Simulation summary

r2SCAN+D4 gives triclinic Ti(N<sub>3</sub>)Cl<sub>3</sub> (P-1, #2) a V<sub>zz</sub>(Cl) of -6.83 10²¹ V/m², an EFG asymmetry parameter η at Cl of 0.93, a ³⁵Cl nuclear quadrupole resonance frequency of 7.67 MHz and a ³⁵Cl quadrupolar coupling constant C<sub>Q</sub> of 13.50 MHz.
r2SCAN+rVV10 gives rhombohedral HgPdCl<sub>6</sub> (R-3c, #167) a V<sub>zz</sub>(Cl) of 26.90 10²¹ V/m², an EFG asymmetry parameter η at Cl of 0.50, a ³⁵Cl nuclear quadrupole resonance frequency of 27.63 MHz and a ³⁵Cl quadrupolar coupling constant C<sub>Q</sub> of 53.13 MHz.
r2SCAN+D4 gives tetragonal P<sub>4</sub>N<sub>4</sub>Cl<sub>8</sub> (I-42m, #121) a V<sub>zz</sub>(Cl) of 28.82 10²¹ V/m², an EFG asymmetry parameter η at Cl of 0.07, a ³⁵Cl nuclear quadrupole resonance frequency of 28.49 MHz and a ³⁵Cl quadrupolar coupling constant C<sub>Q</sub> of 56.94 MHz.
r2SCAN+rVV10 predicts that orthorhombic SCl (Aea2, #41) has a V<sub>zz</sub>(Cl) of 34.61 10²¹ V/m², an EFG asymmetry parameter η at Cl of 0.09, a ³⁵Cl nuclear quadrupole resonance frequency of 34.23 MHz and a ³⁵Cl quadrupolar coupling constant C<sub>Q</sub> of 68.36 MHz.
r2SCAN+rVV10 predicts that CeCl2F6 (Imm2) has a V<sub>zz</sub>(Cl) of 80.20 10²¹ V/m², an EFG asymmetry parameter η at Cl of 0.04, a ³⁵Cl nuclear quadrupole resonance frequency of 79.24 MHz and a ³⁵Cl quadrupolar coupling constant C<sub>Q</sub> of 158.44 MHz.